Sc₂TaPd₉(113) slab in P4/mmm; r2SCAN meta-GGA; work function 4.64 eV
Hf₄Sb₂N₃(0001) slab in P3̄m1; r2SCAN meta-GGA; work function 4.44 eV